First-principles data

Formula, Space group, Method, Remark, Formation energy [eV/atom], lab value
SeSn2Te, P4/mmm, rSCAN, doubtful: it includes the strain energy of another functional's geometry, -0.29, -
Cu4GeO8Si, P3m1, MACE-MPA-0 (machine-learned potential), -, -1.25, -
C2SiTa, Pmm2, r2SCAN, doubtful: it includes the strain energy of another functional's geometry, 0.46, -
SnSiO4, Pc, MACE-MPA-0 (machine-learned potential), -, -2.22, -
BiCaMg2P, P3m1, LDA, -, -0.75, -
H5Zr4, P-42m, TPSS, doubtful: it includes the strain energy of another functional's geometry, -0.52, -
BiCl6LiRb2, P4/mmm, PET-OMat-S (machine-learned potential), -, -1.68, -
KO6Te2, Fd-3m, r2SCAN, -, -1.24, -
Al5As3GaP3, P3m1, PBEsol+D3(BJ), -, -0.41, -
Au2Ni3In2, Cm, MACE-MPA-0 (machine-learned potential), -, -0.03, -
HfO6Pb2Ti, P4/mmm, PBEsol, doubtful, -2.42, -
OSn, F-43m, LDA, -, -0.84, "OSn (P4/nmm): formation enthalpy = -68.4 kcal/mol (single crystal, 298 K)"
HfSi4Ti2Zr, Pmmm, WC, doubtful: it includes the strain energy of another functional's geometry, -0.56, -
ZrTi3S8, C222, r2SCAN, -, -1.42, -
AlAsNb2S4, P-3m1, PBEsol, doubtful: it includes the strain energy of another functional's geometry, -0.84, -
Ag2ZnSnS4, I-4, PBE, doubtful: it includes the strain energy of another functional's geometry, -0.39, -